Crystal	Symmetry	Case	Functional	Remark	Result
MnAl3	P42/mnm	(100) surface, 9.3 Å film	HSE06	-	magnetic moment 0.70 μB per atom
Cs2NaInH6	Fm-3m	neutral V_In, 40-atom cell	r²SCAN	doubtful	net spin magnetisation per cell 1 Bohr magnetons
Sr2SiO4 (strontium orthosilicate)	Fddd	-	mTASK	-	calculated min. direct gap 7.725 eV
CuClI	C2/m	-	PBEsol+D3(BJ)	-	mean density of states in a window of roughly ±0.2 eV centred on EF 0.506 states/eV per atom